formula  case  method  remark  pseudocubic short-axis length [angstrom]  intermediate-length cell edge in the pseudocubic setting [angstrom]  longest pseudocubic axis [angstrom]
tetragonal (P42/nmc) ZrO₂ doped with 18.8 at.% Ce (cation basis)  zero stress, one Zr₂₆Ce₆O₆₄ special quasirandom structure (SQS)  DFT (PBEsol)  -  5.136  5.138  5.213
monoclinic P21/c phase of HfO₂ with 1.56% of the O atoms removed for charge compensation and 6.25% of the cations replaced by Y, layer by layer, in adjacent cation planes normal to the b axis of the ferroelectric phase  Hf₃₀Y₂O₆₃ supercell, cell shape and volume relaxed to zero stress  DFT (r2SCAN)  -  5.137  5.195  5.310
antipolar Pbca-HfO₂ with 12.5% of the host cations replaced by lanthanum and 3.12% of the oxygen sites left vacant to compensate  zero stress, one Hf₂₈La₄O₆₂ special quasirandom structure (SQS)  r2SCAN+rVV10  not checked against measurements  5.054  5.143  5.278
tetragonal HfO₂:Lu,Ta (P42/nmc, 12.5% Lu and 12.5% Ta relative to all cations)  zero stress, one Hf₂₄Lu₄Ta₄O₆₄ special quasirandom structure (SQS)  DFT (LDA)  not checked against measurements  5.024  5.037  5.093